1. Ga2PtRu (P4/mmm, No. 123): DFT (PBEsol) density of states within about 0.2 eV of the Fermi energy 0.299 states/eV per atom, modulus of rigidity (Hill average) 71.11 GPa, Young's modulus E in the Hill approximation 192.2 GPa, elastic stiffness constant C11 306.5 GPa, elastic stiffness constant C12 158.7 GPa, elastic stiffness constant C13 184.6 GPa
2. WNbS2Se2 (P-6m2), on the lattice of WVS2Se2: r2SCAN+D3(BJ)+SOC density of states within about 0.2 eV of the Fermi energy 0.456 states/eV per atom